First-principles data

r2SCAN+rVV10 run on Au(111)/NiGe(101) finished: W_sep = 2.44 J/m^2, minimum interfacial distance = 2.52 Å, Φ(film) − Φ(substrate) = 0.550 eV
r2SCAN+rVV10 run on Fm-3m Ir(111) on Imm2 SrSi6N8(010) finished: minimum interfacial distance = 2.07 Å, interface dipole = 0.0373 eV
r2SCAN+rVV10 with HSE06 band edges run on SiGe(110)/GaSb(110) heterojunction finished: valence-band offset (film minus the substrate) = 0.204 eV, conduction-band offset (film minus the substrate) = 0.598 eV
r2SCAN+rVV10 run on Au(111)/rhombohedral Al2O3(01-12) finished: minimum interfacial distance = 2.42 Å, interface dipole = 0.751 eV
r2SCAN+rVV10 run on LaGaO3(100)/LaRhO3(100) finished: W_sep = 3.32 J/m^2, minimum interfacial distance = 1.99 Å, interface dipole = 0.394 eV
r2SCAN+rVV10 run on cubic TaN(100)/WTe2(001) finished: W_sep = 1.18 J/m^2, minimum interfacial distance = 2.82 Å, Φ(film) − Φ(substrate) = -1.59 eV
DFT (r2SCAN) run on CuAl2SiBS7 (space group P31), (0001) surface finished: surface formation energy = 0.31 J/m^2
r2SCAN+rVV10 run on Pm-3m FeCo(110) on Pnma SrZrO3(001) finished: minimum interfacial distance = 2.08 Å, interface dipole = 2.28 eV
r2SCAN+rVV10 with HSE06 band edges run on CaS(100)/CdTe(100) heterojunction finished: valence-band offset (film minus the substrate) = -1.32 eV, conduction-band offset (film minus the substrate) = 0.785 eV
the RPA on formation and cohesion (on r2SCAN's orbitals) run on orthorhombic Pd4P (space group Cmmm) finished: ACFDT-RPA formation energy = -0.38 eV atom⁻¹, cohesive energy E_coh from ACFDT-RPA = 3.91 eV atom⁻¹
HSE06 + SOC run on In0.0625Ga0.9375As0.5625Sb0.4375/AlAsSb (Sb fraction 0.4375) on a (001) InP substrate finished: conduction-band offset (second layer minus the first layer) = 0.412 eV, valence-band offset (first layer minus the second layer) = 0.492 eV, computed E_g(first layer) = 0.648 eV, computed E_g(second layer) = 1.55 eV
HSE06 + SOC run on In0.5Al0.375Ga0.125As/GaAs0.0625Sb0.9375 on InP(001) finished: conduction-band offset (second layer minus the first layer) = 0.486 eV, valence-band offset (first layer minus the second layer) = -0.991 eV, computed E_g(first layer) = 1.19 eV, computed E_g(second layer) = 0.688 eV